Calculated properties

We ran optB86b-vdW on a bilayer of GaSe-type GaInTe2 (Te-Ga-In-Te from the bottom) on GaSe-type GaInTe2 (Te-In-Ga-Te from the bottom) in AbbA BaaB stacking (sites lettered from the bottom, anions in capitals) (remark: not checked against measurements) and found that its calculated bandgap is 0.78 eV.
We ran r2SCAN on HSE06 geometries on a substitutional aluminum impurity at the silicon site paired with a substitutional boron impurity at the carbon site in 4H-carborundum (4H polytype, charge +1, spin 1/2, on the hexagonal site of Si and the quasi-cubic site of C, about Cs symmetry, nucleus: Si with 3 C at 1.86 to 1.90 Å and 1 B at 1.96 Å, 1.96 Å from the atom with the most spin, mean of 2 alike) (remark: this charge is never the stable one; probably depends on the cell's size; a mean over unlike nuclei or directions; the isotropic part lacks core polarization) and found that its ²⁹Si isotropic hf coupling (Axx + Ayy + Azz)/3 is 5.60 MHz and its anisotropic HF interaction constant b for ²⁹Si (defined by A∥ = a + 2b) is -5.88 MHz.